Compound & Symmetry & Case & Theory & Result & measured \\
\hline
tetragonal NbIrCoAl intermetallic & P42/mmc & - & PBEsol+SOC & net moment 0.4 μB/atom & - \\
cubic HfPdPtAl intermetallic & F-43m & - & r²SCAN & density 12.87 g/cm³; mean distance to the nearest neighbour 2.770 Å; lattice constant a 6.397 Å; mean distance from the Pt site to its 8 nearest neighbours 2.770 Å & - \\
KTlInF7 & Immm & Imm2 order with 100% unlike pairs & SevenNet-l3i5 (machine-learned potential) & highest zone-centre vibration of the computed cell 533.6 cm⁻¹; energy relative to the Amm2 order -4.153 meV/atom & - \\
trigonal Sc4TiMnPt6 intermetallic & P-3m1 & - & r²SCAN & net moment 0.3 μB/atom & - \\
triclinic C13H16Ru & P-1 & - & r2SCAN+D3(BJ) & longest distance from Ru to its first shell of neighbours 2.258 Å & - \\
tetragonal Ti2AuNiCu2In2 & P-4m2 & - & r2SCAN+rVV10 & density of states within about 0.2 eV of the Fermi level 0.300 states/eV per atom & - \\
CdSiP2 chalcopyrite & - & (001)-plane biaxial strain: +1.5%, cell clamped out of plane & LDA & hole mass (harmonic mean over directions) 0.242 m_e & unstrained CdSiP2 (chalcopyrite, I-42d): hole mass = 0.7 m_e \\
monoclinic C20H28F2O4 & P21/c & - & rVV10 & bulk modulus 14 GPa & - \\
monoclinic copper cadmium indium selenide Cu2CdIn2Se5 & Cm & (001)-plane biaxial strain: -1.6% & SevenNet-l3i5 (machine-learned potential) & volume 26 Å³/atom & - \\
cubic HfSi5N8 & F-43m & - & HSEsol & calculated smallest direct gap 4.630 eV & - \\
orthorhombic Si2C3 & Imm2 & - & rev-vdW-DF2 & energy of formation 0.5 eV/atom & - \\
rhombohedral Fe6Co intermetallic & R-3m & pressurized to 1.5 GPa & HSEsol & calculated band gap 0.0 eV & - \\